First-principles data

We ran DD-PBE0 on HSE06 geometries on the Ca–vacancy complex (Ca_Al–Va_N) in AlN (aluminum nitride) (charge +1, spin 1/2, about Cs symmetry, nucleus: Al with 4 N at 1.87 to 1.93 Å, 2.97 Å from the atom with the most spin, mean of 2 alike) (remark: the sign means little, as η is near 1) and found that its ²⁷Al quadrupolar coupling constant is 3.51 MHz. When the Ga–vacancy complex (Ga_Al–Va_Al) in alpha-alumina [#167] (charge -1, spin 1, about C1 symmetry, nucleus: Al with 6 O at 1.83 to 1.96 Å, 8.25 Å from the atom with the most spin) is calculated with DD-PBE0 on HSE06 geometries, the ²⁷Al quadrupolar coupling constant is -1.98 MHz and the site spin magnetisation (Voronoi-cell integration) is -0.007 electrons.